{"compound": "InCrS2", "space_group": "Cm", "method": "r2SCAN", "effective mass of holes at an angle of 25° to [10−1] [m_e]": 1.7, "hole effective mass along [010] [m_e]": 2.2, "effective mass of holes at an angle of 26° to [101] [m_e]": 4.1}
{"compound": "ZrCuZn11", "space_group": "C2/m", "method": "r2SCAN", "mean Bader atomic volume of zirconium [Å^3]": 16.2, "mean Bader atomic volume of copper [Å^3]": 13.2, "mean Bader atomic volume of zinc [Å^3]": 14.2}
{"compound": "Y6PdSb2", "space_group": "P-62m", "method": "r2SCAN+rVV10", "total DOS at the Fermi energy calculated with SOC [per eV per atom]": 0.61}
{"compound": "Ni4TiGeO8", "space_group": "F-43m", "method": "r2SCAN+U", "elastic stiffness C11 [GPa]": 296, "elastic stiffness C12 [GPa]": 153, "elastic stiffness C44 [GPa]": 87.2}
{"compound": "Y4InC2Bi", "space_group": "P-6m2", "method": "r2SCAN", "unscreened intraband plasma energy [eV]": 3.96, "minimum unscreened plasma energy over polarizations [eV]": 0.30, "lowest volume plasmon energy Ep [eV]": 13.34, "plasmonic FOM (−Re ε/Im ε) at 633 nm": 0.01, "opaque-surface solar absorptance α_sol [%]": 49, "T_vis of a 10 nm film [%]": 40}
{"compound": "AcZnAsO", "space_group": "P4/nmm", "method": "r2SCAN", "valence-band separation Ev1 − Ev2 [eV]": 0.00}
{"compound": "melilite-type Sm2Be2GeO7", "method": "r2SCAN shifted to the HSE06 gap", "ordinary index no at 589 nm (E ⊥ c)": 1.88, "real part of the refractive index for E ∥ c at 589 nm": 1.85}
{"compound": "Sc3BiSb2", "space_group": "Immm", "method": "r2SCAN+rVV10", "free-carrier plasma frequency [eV]": 2.65, "RMS Fermi velocity [×10⁵ m/s]": 6.82, "product of resistivity and mean free path [×10⁻¹⁶ Ω m²]": 48.7, "min. plasma freq. [eV]": 2.62, "ωp,max [eV]": 2.68, "figure of merit ρλ along the optimal transport axis [×10⁻¹⁶ Ω m²]": 48.0}
{"compound": "Ti5S8", "space_group": "C2/m", "method": "r2SCAN", "elastic stiffness C46 [GPa]": -7.3}
{"compound": "Ce3PbSn6", "space_group": "Cmmm", "method": "r2SCAN", "Pb 6p orbital occupancy per atom": 2.3, "DOS-weighted average of E − EF over occupied Pb 6p states [eV]": -2.82, "Sn 5s orbital occupancy per atom": 1.4, "DOS-weighted average of E − EF over occupied Sn 5s states [eV]": -7.04, "Sn 5p orbital occupancy per atom": 2.5, "DOS-weighted average of E − EF over occupied Sn 5p states [eV]": -2.34}
{"compound": "Ta2Fe", "space_group": "P-3m1", "method": "r2SCAN", "free-carrier plasma frequency [eV]": 2.84, "RMS Fermi velocity [×10⁵ m/s]": 2.42, "product of resistivity and mean free path [×10⁻¹⁶ Ω m²]": 16.2, "min. plasma freq. [eV]": 2.70, "ωp,max [eV]": 2.90, "figure of merit ρλ along the optimal transport axis [×10⁻¹⁶ Ω m²]": 15.7}
{"compound": "Ca3ZnGa2", "space_group": "P4/mmm", "method": "r2SCAN", "principal component of the electric field gradient at the gallium site [×10²¹ V/m²]": -0.86, "gallium electric field gradient (EFG) asymmetry parameter": 0.00, "size of the Ga NMR quadrupolar coupling CQ [MHz]": 3.57, "highest zero-field quadrupole resonance frequency of the Ga nuclei [MHz]": 1.78}
{"compound": "KHgSbS3", "space_group": "C2/c", "method": "r2SCAN+rVV10", "valence-band separation Ev1 − Ev2 [eV]": 0.02}
{"compound": "BaRhIrGa2", "space_group": "P4/nmm", "method": "r2SCAN", "free-carrier plasma frequency [eV]": 3.46, "RMS Fermi velocity [×10⁵ m/s]": 4.69, "product of resistivity and mean free path [×10⁻¹⁶ Ω m²]": 20.2, "min. plasma freq. [eV]": 2.57, "ωp,max [eV]": 3.83, "figure of merit ρλ along the optimal transport axis [×10⁻¹⁶ Ω m²]": 16.3}
{"compound": "Ba3LuYS6", "space_group": "R-3c", "method": "r2SCAN+rVV10", "convex hull distance ΔE_hull [meV atom⁻¹]": 0.0, "cohesive energy Ec [eV/atom]": 5.59, "ρ_calc [g/cm^3]": 4.86}
{"compound": "Fe3Pd12Pt", "space_group": "P4/mmm", "method": "r2SCAN", "free-carrier plasma frequency [eV]": 4.94, "RMS Fermi velocity [×10⁵ m/s]": 4.29, "product of resistivity and mean free path [×10⁻¹⁶ Ω m²]": 11.9, "min. plasma freq. [eV]": 4.64, "ωp,max [eV]": 5.08, "figure of merit ρλ along the optimal transport axis [×10⁻¹⁶ Ω m²]": 10.7}